Calculated properties

tetragonal perovskite strontium stannate by DFT (PBE) (remark: doubtful: it includes the strain energy of another functional's geometry) -> ΔH_f -2.09 eV/atom
SbAs₃Ta₄O₁₆ [P2] by DFT (PBE) -> ΔH_f -2.14 eV/atom